Calculated properties

crystal, symmetry, method, remark, formation energy per atom [eV per atom]
SrInB2O6, R-3, PBEsol, -, -2.25
ordered GaP0.2As0.8, R3m, HSE06, -, -0.47
Sc8Zr2LiZn, I4/mmm, PBEsol, -, -0.02
SbTeSe, C2/m, HSE06, doubtful: it includes the strain energy of another functional's geometry, -0.13
Ca3At2I4, P-1, rVV10, -, -1.86
La6P4SeS, C2/m, SevenNet-0 (machine-learned potential), -, -1.81
Ca6SeS5, P-62m, WC, doubtful: it includes the strain energy of another functional's geometry, -2.10
Au3GeBi2, I4/mmm, r2SCAN, -, 0.11
MgSc4Zr, P4/mmm, PBEsol, -, 0.01
ordered Cd0.875Hg0.125S, P3m1, r2SCAN, -, -0.75
RbK2Cu3P2, R-3m, MACE-MPA-0 (machine-learned potential), -, -0.32
TiCu2, Cmcm, optPBE-vdW, -, -0.11